With r2SCAN, we obtain for O₄PbZr (#4) a rigidity modulus of 63 GPa and an E of 165 GPa.